Formula, Space group, Theory, Remark, Formation energy [eV per atom], observed
MgLu2TiO6, No. 148, MACE-MPA-0 (machine-learned potential), -, -3.40, -
K2NaGa3Te6, No. 12, PET-MAD-S 1.6 (machine-learned potential), -, -0.61, -
CsHSe, No. 11, PBEsol, -, -0.72, CsHSe (Pm-3m): formation enthalpy -36.7 kcal/mol (298 K)
CsK5S6, No. 38, r2SCAN, -, -1.12, -
BaCo2B2, No. 139, LDA, doubtful: it includes the strain energy of another functional's geometry, -0.32, -
ordered Cd0.5Zn0.5Se0.75Te0.25, No. 6, WC, doubtful: it includes the strain energy of another functional's geometry, -0.54, -
Mg2SnSiP4, I-4, MACE-MPA-0 (machine-learned potential), -, -0.39, -
TiWSi, No. 62, TM, doubtful: it includes the strain energy of another functional's geometry, -0.64, -
TlSbO4, No. 65, MACE-MPA-0 (machine-learned potential), -, -1.23, -
Cu2HgSnS2Se2, No. 42, PBEsol, -, -0.30, -
YMn3Ga4O12, No. 204, HSE06, not the ground state, -2.12, -
TaNb2O6, No. 136, PBEsol, -, -2.64, -
Ti6C3SO, No. 5, SCAN+rVV10, doubtful: it includes the strain energy of another functional's geometry, -1.43, -
Ti3VFe4, No. 123, PBEsol, -, -0.39, -
Rh2PdSi2, No. 127, r2SCAN, -, -0.75, -
ordered In0.6Ga0.4As0.2Sb0.8, No. 44, HSE06, doubtful: it includes the strain energy of another functional's geometry, -0.25, -
Mg2Zn3Al2, No. 12, SevenNet-l3i5 (machine-learned potential), doubtful: it relaxed to a cell whose proportions differ from the given one's by over 8%, -0.03, -
ordered Sn0.6Si0.4, No. 160, PBEsol, -, 0.13, -
PtAg4, I4/m, RPA@r2SCAN, -, 0.00, -
Ta6MnFeIr8, No. 71, OFR2, doubtful: it includes the strain energy of another functional's geometry, -0.55, -
Li2CuTaTe4, P-42m, r2SCAN, -, -0.65, -
CoNi2CuPt, No. 5, r2SCAN, -, -0.04, -
ordered HgAl3.5In0.5Sb4Te, No. 6, r2SCAN, -, -0.24, -
ordered MoS0.5Se1.5, No. 31, SCAN+rVV10, -, -0.77, -